DFT results

Ni₄ScMg (F4̄3m), neutral scandium on the nickel site, vs. pure elements, 24 atoms/cell | DFT (r2SCAN) | ΔE_f: 1.05 eV
Ni₃Co₃Nb₅Ti (Imm2) | DFT-PBEsol | cell volume per atom: 13.6 Å^3/atom
PtPd5Ag4 (P4/mmm) | DFT (r2SCAN) | a: 2.803 angstrom | lattice parameter c: 20.11 angstrom
Ru₃P₂ (P3̄m1), neutral ruthenium on the phosphorus site, supercell of 30 atoms | TPSS | mean density of states in a window of roughly ±0.4 eV centred on E_F: 0.580 states/eV per atom
Sr₃Ba₃S₂Te₂Se₂ (P2/m) | DFT-PBEsol | harmonic average of the effective mass of holes over crystal directions: 0.392 m_e | arithmetic mean of the Voigt and Reuss shear moduli: 23.87 GPa | Young's modulus E in the Hill approximation: 59.88 GPa | maximum phonon frequency at Γ (simulation cell): 220.1 cm-1 | alloy formation enthalpy from the P2/m parent compounds Ba₃STeSe and Sr₃STeSe: 37.31 meV atom⁻¹ | VRH Poisson's ratio: 0.254
Si₄CGe₃(112̄0) surface (P3m1), slab thickness = 3.7 Å | r2SCAN+rVV10 (remark: doubtful: it includes the strain energy of another functional's geometry) | surface energy σ: 0.73 J/m²
Sc5RuPd4 (P4/mmm), (110) surface, 9.1 Å film | hybrid DFT (HSE06) | computed band gap: 0.00 eV
Ni5Si (Pmmn), (010) surface, 10.9 Å film | DFT-PBEsol | surface energy σ: 2.67 J/m²